Computed values

## Sc2Ti2O7 in C2/c
r2SCAN+U+rVV10 results
energy of formation: -3.56 eV per atom

## Cu2CdCl4 in #111
HSE06 hybrid DFT results
net moment: 0.00 μB per atom

## SmPtGe in #62, (201) surface
r2SCAN meta-GGA results
surface energy: 1.28 J/m²

## LaGa2Al2 in #139, (103) surface
r2SCAN meta-GGA results
work function: 3.90 eV

## Ba6ThO8 in Fm-3m
r2SCAN meta-GGA results
net moment: 0.00 μB per atom

## Li3Sr3Zn in #44
r2SCAN meta-GGA results
volume: 34.8 Å³ per atom

## Ca5CdO6 in #12, temperature: 300
r2SCAN meta-GGA results
lattice thermal conductivity along c at 300 K by the Boltzmann equation in r2SCAN: 8.62 W/(m K)

## Fe8In2Si in #12, (100) surface
r2SCAN meta-GGA results
surface energy: 1.52 J/m²

## Sc2RhAl in #123
linear response in r2SCAN results
electron-phonon coupling λ: 0.59

## LaScS3 in #62, element: La
r2SCAN, harmonic results
root-mean-square displacement of La along one axis at 298 K by r2SCAN: 0.098 Å

## Sc2MgN in #194
r2SCAN meta-GGA results
spin polarisation of the current, negative for the minority spin: 0.00 %
lowest plasma frequency of any direction: 0.53 eV
highest plasma frequency of any direction: 3.18 eV
resistivity times mean free path: 24.1 10⁻¹⁶ Ω m²
resistivity times mean free path, along the best axis: 16.4 10⁻¹⁶ Ω m²
resistivity times mean free path, along the worst axis: 445.0 10⁻¹⁶ Ω m²

## CaLaGa3S7 in P21
r2SCAN+rVV10 results
bulk modulus: 55 GPa

## EuRuB4 in #55, (110) surface
r2SCAN meta-GGA results
work function: 2.95 eV

## La3HgO in Pm-3m
r2SCAN, with independent particles results
film's extinction coefficient k at 193 nm: 1.43
film's refractive index n at 193 nm: 0.99
thickness for an optical density of 3 at 193 nm: 79 nm

## LuWO4 in #13
r2SCAN+U with independent particles and r2SCAN+U's gap results
electronic permittivity by independent particles: 5.03
absorption coefficient at 589 nm: 1.44 per μm
limiting solar efficiency of a film 30 nm thick: 1.83 %

## chalcopyrite CuBSe2 in I-42d
HSE06, on the structure from r2SCAN+rVV10 results
electronic permittivity in HSE06: 7.82